Computed values

1. Si(CH3)3* dissociation into Si(CH3)2* and CH3* on Co(0001): rev-vdW-DF2 (remark: not checked against measurements) reaction energy for separately adsorbed reactants and products -0.15 eV
2. HfZrO4 (Pc), Mg_Hf–H_i center, total magnetization (μB): 1 for q = 0, 0 for q = -1, metastable minimum for q = -1: DD-r2SCAN (remark: one charge is never the lowest (negative U); such values missed their lab check) vertical luminescence energy for conduction-band electron capture, initial defect charge 0 3.42 eV
3. the reaction HCOOH* → CHOH* + O* on Mo(110) precovered with 2.3 acac per nm², 1.75 nm² cell, acac: acetylacetonate: harmonic transition-state theory on r2SCAN+rVV10//rev-vdW-DF2 (remark: the same calculation in rev-vdW-DF2 missed its lab check on clean surfaces' barriers; the layer has a lower arrangement that the search missed) log10(k_1/s⁻¹), forward step, T = 200 °C 10.4, log10(k_1/s⁻¹), forward step, T = 300 °C 10.9, log10(k_1/s⁻¹), forward step, T = 400 °C 11.2, log10 of the reverse reaction rate per site in s⁻¹ at unit coverages and 300 °C -4.4
4. substitutional Mn on the Ni site of the Σ9(221)[1-10] symmetric tilt grain boundary in CsCl-type NiAl, areal solute density 4.06 atoms/nm²: r2SCAN (remark: a lower structure may exist) min. Mn-Al interatomic distance, d_min 2.53 angstrom, min. Mn-Ni interatomic distance, d_min 2.55 angstrom, Bader charge of the Mn solute -0.42 e, expansion normal to the boundary relative to the clean boundary 0.10 angstrom, Mn dopant magnetic moment 3.23 Bohr magnetons